Simulation summary

cubic Co13Sn3 in No. 221 by DFT-PBEsol -> calculated band-gap energy 0.00 eV
RbPbGeO3F in P-6m2, on the lattice of CsPbGeO3F by AM05 -> calculated band-gap energy 3.11 eV
orthorhombic C2F3N in No. 36, under 3 GPa pressure by HISS -> calculated band-gap energy 9.59 eV
orthorhombic NbWCoCu in No. 25, fixed NbWIrCu cell by DFT (LDA) -> calculated band-gap energy 0.00 eV
orthorhombic TaNb2VN4 in No. 25 by PBE0 -> calculated band-gap energy 0.00 eV
trigonal InGa3SbAs3 in No. 156 by DFT (LDA) -> calculated band-gap energy 0.00 eV
FrRb2TaTe4 in I-42m, I222 order by sX-LDA -> calculated band-gap energy 1.67 eV
tetragonal ZnV2O4, under 6 GPa pressure by PBEsol+DMFT -> calculated band-gap energy 0.00 eV
Pb2Hg3ZnS6 in P3m1 by DFT-PBEsol -> calculated band-gap energy 0.57 eV
tetragonal CaPdCuGa2 in No. 119, under 10 GPa pressure by vdW-DF-C09 -> calculated band-gap energy 0.00 eV
Ta5Se4 in I4/m by DFT-HSE06 -> calculated band-gap energy 0.00 eV
monoclinic C2H6Zn in No. 14 by HSE06+D3(BJ) -> calculated band-gap energy 5.52 eV
orthorhombic Hf3CdC in No. 63, fixed Hf3AlC cell by DFT-HSE06 -> calculated band-gap energy 0.00 eV
In2Al2Ga2Te5Se in Cm, +1.5% uniaxial strain along [010] by HSE06+D3 -> calculated band-gap energy 1.62 eV
orthorhombic SrO2 in No. 62, under 10 GPa pressure by DD-r2SCANH -> calculated band-gap energy 7.49 eV
cubic NiSeS in No. 198 by SCAN -> calculated band-gap energy 0.00 eV
hexagonal Ti6MoSb2 in No. 189 by TM -> calculated band-gap energy 0.00 eV
triclinic Ge6TeSe3S2 in No. 1, -2% biaxial strain parallel to (001) by DFT-PBEsol -> calculated band-gap energy 0.00 eV
Zn2SbTi3O8 in R-3m, on the lattice of Zn2SbNi3O8 by DFT-HSE06 -> calculated band-gap energy 0.00 eV
ZrTiSnSe6 in P3m1 by PBEsol+DMFT -> calculated band-gap energy 0.00 eV
GaSe2 in P1, +2.4% uniaxial strain along [100], other dimensions held by DFT-PBEsol -> calculated band-gap energy 0.69 eV
triclinic C22H24S2 in No. 2 by M08-SO -> calculated band-gap energy 5.84 eV
monoclinic HfGeO4 in No. 14 by HSEsol -> calculated band-gap energy 4.35 eV
In4N2AsSb in P-4m2, +0.5% uniaxial strain along [100] by optB88-vdW -> calculated band-gap energy 0.00 eV
tetragonal SrCuTeF in No. 129 by evGW@r2SCAN -> calculated band-gap energy 2.64 eV
AmBr2 in P21/c by PBEsol+U+SOC -> calculated band-gap energy 1.48 eV
tetragonal Mn3AuN in No. 115 by MGGAC -> calculated band-gap energy 0.00 eV
orthorhombic Al4NP2As in No. 25 by AM05 -> calculated band-gap energy 0.79 eV
monoclinic WVS4 in No. 8, fixed WMoS4 cell by TASK -> calculated band-gap energy 0.00 eV
cubic MgHfPb2O6 in No. 216 by AM05 -> calculated band-gap energy 1.38 eV
PbCdTe2 in C2/m, on the lattice of PbZnTe2 by DFT (LDA) (remark: doubtful: the gap is so narrow that the bands may be crossed or inverted) -> calculated band-gap energy 0.06 eV
2H delafossite CuCrO2, ↑↑ spin arrangement by DD-PBE0 -> calculated band-gap energy 2.50 eV; vs measured: CuCrO2 (R-3m): band gap 3.2 eV